r2SCAN+D3(BJ) run on ZrSeHCl (space group R3m) finished: atomic volume = 17.9 Å³/atom
OFR2 run on Ba2CaTaS6 (space group C2/m) finished: atomic volume = 25.0 Å³/atom
r2SCAN run on GaHg₂CuTeS₃ (space group No. 1) finished: atomic volume = 24.1 Å³/atom
r2SCAN run on ZnPd₃Ag₂ (space group No. 123) finished: atomic volume = 15.3 Å³/atom